Calculated properties

crystal; space group; case; theory; result
Pd3Cd; P63/mmc; -; PET-MAD-S 1.6 (machine-learned potential); "shear modulus (VRH average) 39.89 GPa; modulus of elasticity (Hill average) 109.5 GPa; C11 190.4 GPa; C12 126.9 GPa; C13 104.1 GPa; C33 237.0 GPa"
Ti2RuPt5; Pbam; neutral Ti-on-Pt antisite (site 3 of 3), 32-atom cell, from the pure elements; PET-OMat-S (machine-learned potential); defect formation enthalpy ΔHf -0.19 eV